Calculated properties

DFT (r2SCAN) predicts that the (101̄0) face of strontium palladium arsenide SrPdAs in P6₃/mmc, No. 194 (As (out of PdAs) termination above Pd (out of PdAs) and 2 Sr) has a surface energy of 1.15 J/m². DFT (r2SCAN) gives the (100) face of intermetallic LaAu₃In₄ in P4/mmm, No. 123 (half a plane of Au₂In₂ termination above LaAuIn₂) a surface energy of 0.87 J/m². r²SCAN+U predicts that the (100) surface of FeSO4 in Pnma (ending in O over S and 3 O) has a surface energy of 0.74 J/m². DFT (r2SCAN) gives the (101) surface of La3Ni2O6 in I4/mmm (ending in NiO over O) a surface energy of 1.04 J/m². r²SCAN+rVV10 gives the (001) face of barium terbium sulfide BaTb₂S₄ in Pnma, No. 62 (S termination above BaS) a surface energy of 0.83 J/m². DFT (r2SCAN) predicts that the (001) face of Na₂O₁₀Te₂U in C2/m, No. 12 (O termination above Te) has a surface energy of 0.72 J/m². DFT (r2SCAN) predicts that the (100) surface of Sr4Hf3O10 in I4/mmm (ending in Sr4Hf3O10 over Sr4Hf3O10) has a surface energy of 1.17 J/m². r²SCAN+U gives the (011̄2) face of copper nickel fluoride CuNiF₆ in R3̄, No. 148 (half a plane of F termination above 2 F and CuNi) a surface energy of 0.73 J/m². r²SCAN+rVV10 gives the (111) face of rocksalt thorium monoarsenide (half a plane of As termination above Th) a surface energy of 1.92 J/m². DFT (r2SCAN) gives the (10-10) surface of Ta2GaC MAX phase in P63/mmc (ending in half a plane of C over Ta2Ga) a surface energy of 2.63 J/m². DFT (r2SCAN) gives the (101) surface of alpha-ZnP2 in P43212 (ending in Zn (out of ZnP) over P (out of ZnP) and P) a surface energy of 0.94 J/m². DFT (r2SCAN) gives the (001) face of AgO₈RuS₂ in C2/m, No. 12 (half a plane of Ag termination above O) a surface energy of 0.38 J/m².